Calculated properties

Formula	Symmetry	System	Functional	Remark	Result
YbCuSb	P63/mmc	-	r²SCAN	-	lattice constant a 4.425 Å; lattice constant c 7.890 Å
B1 tantalum(IV) carbide	-	palladium replacing tantalum, 1 in 16	optB86b-vdW	doubtful: it includes the strain energy of another functional's geometry	substitution energy 5.0 eV
Co₂Al₃	R3̄m	(101̄1) face, 4.7 Å film	LDA	doubtful	spin polarisation near the Fermi level -33.40 %
Co₂Ge₃	-	film with its surfaces parallel to the (010) planes, about 10 Å thick, with Si for the outermost Ge	HSE	-	computed band gap 0.0 eV
alpha-tin(II) oxide	P4/nmm	2D sheet, 1 layer	LDA	-	cleavage energy 0.5 J/m2
Hf₂Ta₂C₃N	Pmmm	-	vdW-DF-cx	-	density of states within about 0.4 eV of the Fermi level 0.227 states/eV per atom
Ba2SeS3	P1	-	GGA-PBEsol	-	bulk modulus 39 GPa
CoPd5	Cmmm	(100) surface, 5.7 Å film	HSE	-	net magnetic moment 0.7 μB/atom